DFT results

| formula | system | method | remark | result |
|---|---|---|---|---|
| amorphous Al2O3 with 7.2 OH/nm² | reaction Si3H8 → SiH(SiH3)2* + H* (with one of the surface's OH pulled off it and onto the Si in the product's settled form, so that the unit has no bond to the surface), 1.11 nm² cell | r²SCAN+rVV10 | one patch of a glass that a learned potential made; the slab has a lower form | d_TS(Si–O) of the bond formed in the reaction 1.73 Å; d_TS(H–Al) of the bond formed in the reaction 1.71 Å; d_TS(Si–H) of the bond cleaved in the reaction 2.05 Å; minimum possible magnitude of the transition state's imaginary frequency 67 cm^-1 |
| amorphous HfO2 with 6.7 OH/nm² | reaction SiH3Cl → SiH3* + Cl*, 1.19 nm² cell | r²SCAN+rVV10 | one patch of a glass that a learned potential made | d_TS(Si–O) of the bond formed in the reaction 1.73 Å; d_TS(Cl–Hf) of the bond formed in the reaction 4.45 Å; d_TS(Si–Cl) of the bond cleaved in the reaction 3.01 Å; minimum possible magnitude of the transition state's imaginary frequency 57 cm^-1; zero-point vibrational energy (ZPVE) correction to the transition-state energy vs separated reactants -0.01 eV |
| fully H-covered 4H-SiC(0001) with one adatom on each top Si site | reaction Si-H* + Hf(OtBu)4 → Si-OtBu* + HfH(OtBu)3 (Hf(OtBu)4 = tetrakis(tert-butoxo)hafnium), 1.56 nm² cell | r²SCAN+rVV10 | on the hexagonally stacked one of this polytype's two terraces | d_TS(Si–O) of the bond formed in the reaction 2.15 Å; d_TS(Hf–H) of the bond formed in the reaction 2.05 Å; d_TS(Si–H) of the bond cleaved in the reaction 1.62 Å; minimum possible magnitude of the transition state's imaginary frequency 98 cm^-1 |
| amorphous WO3 with 4.1 × 10¹⁴ OH/cm² (model of W native oxide) | reaction C5H13O2Si* + H2O → C5H14O3Si + H* at a full inhibitor layer of trimethoxy(propyl)silane (bound by Si(nPr)(OMe)3 + H* → SiC5H13O2* + CH4O; 2.0 per nm²), 1.46 nm² cell | r²SCAN+rVV10 | one patch of a glass that a learned potential made | d_TS(Si–O) of the bond formed in the reaction 1.81 Å; d_TS(H–O) of the bond formed in the reaction 2.02 Å; d_TS(O–H) of the bond cleaved in the reaction 0.98 Å; d_TS(Si–O) of the bond cleaved in the reaction 2.14 Å; minimum possible magnitude of the transition state's imaginary frequency 65 cm^-1; zero-point vibrational energy (ZPVE) correction to the transition-state energy vs separated reactants 0.11 eV |